Simulation summary

AmTc2O8 (space group P-3m1)
functional: r²SCAN+rVV10
plasma frequency: 0.75 eV
root-mean-square Fermi velocity: 1.36 ×10⁵ m/s
ρ·λ: 146 ×10⁻¹⁶ Ω m²
lowest free-carrier plasma energy: 0.46 eV
maximum Drude plasma frequency: 0.86 eV
figure of merit ρλ along the optimal transport axis: 109 ×10⁻¹⁶ Ω m²

tetragonal Sc-In-Al compound Sc2InAl (space group I4/mmm, no. 139)
functional: DFT-r2SCAN
plasma frequency: 3.71 eV
root-mean-square Fermi velocity: 4.49 ×10⁵ m/s
ρ·λ: 18.1 ×10⁻¹⁶ Ω m²
lowest free-carrier plasma energy: 3.67 eV
maximum Drude plasma frequency: 3.77 eV
figure of merit ρλ along the optimal transport axis: 17.7 ×10⁻¹⁶ Ω m²

tetragonal Sc2VFe5B2 (scandium vanadium iron boride) (space group P4/mbm, no. 127)
functional: DFT-r2SCAN
plasma frequency: 2.24 eV
root-mean-square Fermi velocity: 2.05 ×10⁵ m/s
ρ·λ: 22.3 ×10⁻¹⁶ Ω m²
lowest free-carrier plasma energy: 1.04 eV
maximum Drude plasma frequency: 3.60 eV
figure of merit ρλ along the optimal transport axis: 9.18 ×10⁻¹⁶ Ω m²

tetragonal Ca2NiPt4Si3 (calcium nickel platinum silicide) (space group P-4m2, no. 115)
functional: DFT-r2SCAN
plasma frequency: 4.21 eV
root-mean-square Fermi velocity: 4.19 ×10⁵ m/s
ρ·λ: 12.2 ×10⁻¹⁶ Ω m²
lowest free-carrier plasma energy: 3.02 eV
maximum Drude plasma frequency: 4.70 eV
figure of merit ρλ along the optimal transport axis: 10.0 ×10⁻¹⁶ Ω m²

rhombohedral PdPtTe3 (palladium platinum telluride) (space group R-3, no. 148)
functional: r²SCAN+rVV10
plasma frequency: 3.52 eV
root-mean-square Fermi velocity: 5.20 ×10⁵ m/s
ρ·λ: 21.7 ×10⁻¹⁶ Ω m²
lowest free-carrier plasma energy: 3.40 eV
maximum Drude plasma frequency: 3.59 eV
figure of merit ρλ along the optimal transport axis: 21.1 ×10⁻¹⁶ Ω m²

tetragonal Ag-Zn-Bi compound Ag8Zn4Bi (space group I4/mmm, no. 139)
functional: DFT-r2SCAN
plasma frequency: 5.00 eV
root-mean-square Fermi velocity: 7.61 ×10⁵ m/s
ρ·λ: 16.0 ×10⁻¹⁶ Ω m²
lowest free-carrier plasma energy: 4.96 eV
maximum Drude plasma frequency: 5.09 eV
figure of merit ρλ along the optimal transport axis: 14.9 ×10⁻¹⁶ Ω m²

C15 Fe2Ti
functional: DFT-r2SCAN
plasma frequency: 4.00 eV
root-mean-square Fermi velocity: 3.30 ×10⁵ m/s
ρ·λ: 11.1 ×10⁻¹⁶ Ω m²
transport spin polarization: 14 %

tetragonal Sc-Ir-Ga compound Sc5IrGa4 (space group P4/mmm, no. 123)
functional: DFT-r2SCAN
plasma frequency: 3.23 eV
root-mean-square Fermi velocity: 4.03 ×10⁵ m/s
ρ·λ: 21.2 ×10⁻¹⁶ Ω m²
lowest free-carrier plasma energy: 2.47 eV
maximum Drude plasma frequency: 3.55 eV
figure of merit ρλ along the optimal transport axis: 18.3 ×10⁻¹⁶ Ω m²

tetragonal LaCoB (lanthanum cobalt boride) (space group P4/nmm, no. 129)
functional: r²SCAN+rVV10
plasma frequency: 3.23 eV
root-mean-square Fermi velocity: 3.79 ×10⁵ m/s
ρ·λ: 18.2 ×10⁻¹⁶ Ω m²
lowest free-carrier plasma energy: 2.47 eV
maximum Drude plasma frequency: 3.55 eV
figure of merit ρλ along the optimal transport axis: 15.2 ×10⁻¹⁶ Ω m²

tetragonal Y-Pd-Ga compound Y3PdGa12 (space group P4/mmm, no. 123)
functional: DFT-r2SCAN
plasma frequency: 4.70 eV
root-mean-square Fermi velocity: 6.71 ×10⁵ m/s
ρ·λ: 16.2 ×10⁻¹⁶ Ω m²
lowest free-carrier plasma energy: 3.69 eV
maximum Drude plasma frequency: 5.13 eV
figure of merit ρλ along the optimal transport axis: 13.9 ×10⁻¹⁶ Ω m²

tetragonal W-Pt-Ag compound WPt2Ag (space group P4/mmm, no. 123)
functional: DFT-r2SCAN
plasma frequency: 5.78 eV
root-mean-square Fermi velocity: 6.97 ×10⁵ m/s
ρ·λ: 11.0 ×10⁻¹⁶ Ω m²
lowest free-carrier plasma energy: 5.66 eV
maximum Drude plasma frequency: 5.85 eV
figure of merit ρλ along the optimal transport axis: 10.9 ×10⁻¹⁶ Ω m²

Ca3Pd7Ga2 (space group R-3m)
functional: DFT-r2SCAN
plasma frequency: 3.36 eV
root-mean-square Fermi velocity: 4.87 ×10⁵ m/s
ρ·λ: 22.8 ×10⁻¹⁶ Ω m²
lowest free-carrier plasma energy: 2.82 eV
maximum Drude plasma frequency: 4.24 eV
figure of merit ρλ along the optimal transport axis: 15.3 ×10⁻¹⁶ Ω m²

tetragonal Sc2ZnGe2 (scandium zinc germanide) (space group P4/mbm, no. 127)
functional: DFT-r2SCAN
plasma frequency: 3.11 eV
root-mean-square Fermi velocity: 4.48 ×10⁵ m/s
ρ·λ: 24.4 ×10⁻¹⁶ Ω m²
lowest free-carrier plasma energy: 3.06 eV
maximum Drude plasma frequency: 3.14 eV
figure of merit ρλ along the optimal transport axis: 22.3 ×10⁻¹⁶ Ω m²

trigonal Li3AmAs2 (lithium americium arsenide) (space group P-3m1, no. 164)
functional: DFT-r2SCAN
plasma frequency: 2.49 eV
root-mean-square Fermi velocity: 2.92 ×10⁵ m/s
ρ·λ: 24.0 ×10⁻¹⁶ Ω m²
lowest free-carrier plasma energy: 1.10 eV
maximum Drude plasma frequency: 2.95 eV
figure of merit ρλ along the optimal transport axis: 17.5 ×10⁻¹⁶ Ω m²

monoclinic Ni-Pd-Pt compound NiPd2Pt3 (space group C2/c, no. 15)
functional: DFT-r2SCAN
plasma frequency: 4.47 eV
root-mean-square Fermi velocity: 3.15 ×10⁵ m/s
ρ·λ: 9.60 ×10⁻¹⁶ Ω m²
lowest free-carrier plasma energy: 3.66 eV
maximum Drude plasma frequency: 4.87 eV
figure of merit ρλ along the optimal transport axis: 8.26 ×10⁻¹⁶ Ω m²

La2MnC2 (space group C2/m)
functional: DFT-r2SCAN
plasma frequency: 1.54 eV
root-mean-square Fermi velocity: 2.24 ×10⁵ m/s
ρ·λ: 50.9 ×10⁻¹⁶ Ω m²
lowest free-carrier plasma energy: 0.87 eV
maximum Drude plasma frequency: 1.96 eV
figure of merit ρλ along the optimal transport axis: 32.5 ×10⁻¹⁶ Ω m²

hexagonal Sc-Mg-Ag compound Sc5MgAg3 (space group P6_3/mcm, no. 193)
functional: DFT-r2SCAN
plasma frequency: 1.95 eV
root-mean-square Fermi velocity: 1.65 ×10⁵ m/s
ρ·λ: 23.8 ×10⁻¹⁶ Ω m²
lowest free-carrier plasma energy: 1.76 eV
maximum Drude plasma frequency: 2.30 eV
figure of merit ρλ along the optimal transport axis: 17.0 ×10⁻¹⁶ Ω m²

monoclinic W-Fe-Ni compound WFe2Ni2 (space group C2/m, no. 12)
functional: DFT-r2SCAN
plasma frequency: 3.12 eV
root-mean-square Fermi velocity: 2.89 ×10⁵ m/s
ρ·λ: 16.5 ×10⁻¹⁶ Ω m²
lowest free-carrier plasma energy: 2.65 eV
maximum Drude plasma frequency: 3.80 eV
figure of merit ρλ along the optimal transport axis: 11.0 ×10⁻¹⁶ Ω m²

orthorhombic Y5RuSi2 (yttrium ruthenium silicide) (space group Pbam, no. 55)
functional: DFT-r2SCAN
plasma frequency: 1.96 eV
root-mean-square Fermi velocity: 2.25 ×10⁵ m/s
ρ·λ: 31.4 ×10⁻¹⁶ Ω m²
lowest free-carrier plasma energy: 1.70 eV
maximum Drude plasma frequency: 2.35 eV
figure of merit ρλ along the optimal transport axis: 22.5 ×10⁻¹⁶ Ω m²

cubic Yb3SbBr3 (space group Pm-3m, no. 221)
functional: r²SCAN+rVV10
plasma frequency: 0.41 eV
root-mean-square Fermi velocity: 1.93 ×10⁵ m/s
ρ·λ: 675 ×10⁻¹⁶ Ω m²

Ca4Cu4Si3 (space group Cmcm)
functional: DFT-r2SCAN
plasma frequency: 2.65 eV
root-mean-square Fermi velocity: 4.10 ×10⁵ m/s
ρ·λ: 32.2 ×10⁻¹⁶ Ω m²
lowest free-carrier plasma energy: 1.76 eV
maximum Drude plasma frequency: 3.59 eV
figure of merit ρλ along the optimal transport axis: 20.1 ×10⁻¹⁶ Ω m²

hexagonal TiP (titanium phosphide) (space group P6_3/mmc, no. 194)
functional: DFT-r2SCAN
plasma frequency: 2.80 eV
root-mean-square Fermi velocity: 3.44 ×10⁵ m/s
ρ·λ: 23.2 ×10⁻¹⁶ Ω m²
lowest free-carrier plasma energy: 2.29 eV
maximum Drude plasma frequency: 3.03 eV
figure of merit ρλ along the optimal transport axis: 21.3 ×10⁻¹⁶ Ω m²

orthorhombic Sr-Pt-Al compound SrPt3Al5 (space group Cmcm, no. 63)
functional: DFT-r2SCAN
plasma frequency: 4.41 eV
root-mean-square Fermi velocity: 6.22 ×10⁵ m/s
ρ·λ: 17.4 ×10⁻¹⁶ Ω m²
lowest free-carrier plasma energy: 2.54 eV
maximum Drude plasma frequency: 5.68 eV
figure of merit ρλ along the optimal transport axis: 11.1 ×10⁻¹⁶ Ω m²

tetragonal V-Rh-Zn compound V2Rh3Zn (space group P4/mmm, no. 123)
functional: DFT-r2SCAN
plasma frequency: 4.72 eV
root-mean-square Fermi velocity: 4.34 ×10⁵ m/s
ρ·λ: 10.4 ×10⁻¹⁶ Ω m²
lowest free-carrier plasma energy: 3.54 eV
maximum Drude plasma frequency: 5.21 eV
figure of merit ρλ along the optimal transport axis: 8.49 ×10⁻¹⁶ Ω m²

Sr3Pd4As4 (space group Pmmm)
functional: DFT-r2SCAN
plasma frequency: 3.23 eV
root-mean-square Fermi velocity: 5.49 ×10⁵ m/s
ρ·λ: 27.2 ×10⁻¹⁶ Ω m²
lowest free-carrier plasma energy: 2.69 eV
maximum Drude plasma frequency: 3.87 eV
figure of merit ρλ along the optimal transport axis: 19.8 ×10⁻¹⁶ Ω m²

TiRhGa (space group P63/mmc)
functional: DFT-r2SCAN
plasma frequency: 3.77 eV
root-mean-square Fermi velocity: 4.95 ×10⁵ m/s
ρ·λ: 18.2 ×10⁻¹⁶ Ω m²
lowest free-carrier plasma energy: 3.05 eV
maximum Drude plasma frequency: 4.08 eV
figure of merit ρλ along the optimal transport axis: 15.3 ×10⁻¹⁶ Ω m²

hexagonal Hf6GaAs2 (hafnium gallium arsenide) (space group P-62m, no. 189)
functional: DFT-r2SCAN
plasma frequency: 2.37 eV
root-mean-square Fermi velocity: 4.36 ×10⁵ m/s
ρ·λ: 39.1 ×10⁻¹⁶ Ω m²
lowest free-carrier plasma energy: 1.53 eV
maximum Drude plasma frequency: 3.49 eV
figure of merit ρλ along the optimal transport axis: 18.7 ×10⁻¹⁶ Ω m²

orthorhombic Zr-Pd compound Zr3Pd (space group Cmcm, no. 63)
functional: DFT-r2SCAN
plasma frequency: 2.53 eV
root-mean-square Fermi velocity: 2.22 ×10⁵ m/s
ρ·λ: 19.1 ×10⁻¹⁶ Ω m²
lowest free-carrier plasma energy: 2.13 eV
maximum Drude plasma frequency: 2.87 eV
figure of merit ρλ along the optimal transport axis: 15.1 ×10⁻¹⁶ Ω m²

HfRuP (space group Pnma)
functional: DFT-r2SCAN
plasma frequency: 2.82 eV
root-mean-square Fermi velocity: 2.74 ×10⁵ m/s
ρ·λ: 18.2 ×10⁻¹⁶ Ω m²
lowest free-carrier plasma energy: 2.60 eV
maximum Drude plasma frequency: 3.14 eV
figure of merit ρλ along the optimal transport axis: 15.5 ×10⁻¹⁶ Ω m²

orthorhombic InNb2S4 (indium niobium sulfide) (space group Imm2, no. 44)
functional: DFT-r2SCAN
plasma frequency: 2.24 eV
root-mean-square Fermi velocity: 3.47 ×10⁵ m/s
ρ·λ: 34.9 ×10⁻¹⁶ Ω m²
lowest free-carrier plasma energy: 0.32 eV
maximum Drude plasma frequency: 2.88 eV
figure of merit ρλ along the optimal transport axis: 21.2 ×10⁻¹⁶ Ω m²

tetragonal Ba-Ca-Zn compound BaCa2Zn (space group P4mm, no. 99)
functional: DFT-r2SCAN
plasma frequency: 2.99 eV
root-mean-square Fermi velocity: 4.18 ×10⁵ m/s
ρ·λ: 24.8 ×10⁻¹⁶ Ω m²
lowest free-carrier plasma energy: 2.35 eV
maximum Drude plasma frequency: 3.27 eV
figure of merit ρλ along the optimal transport axis: 20.8 ×10⁻¹⁶ Ω m²

tetragonal Ca-Mg-In compound Ca4MgIn5 (space group P4/mmm, no. 123)
functional: DFT-r2SCAN
plasma frequency: 5.54 eV
root-mean-square Fermi velocity: 8.84 ×10⁵ m/s
ρ·λ: 14.9 ×10⁻¹⁶ Ω m²
lowest free-carrier plasma energy: 4.82 eV
maximum Drude plasma frequency: 5.87 eV
figure of merit ρλ along the optimal transport axis: 13.6 ×10⁻¹⁶ Ω m²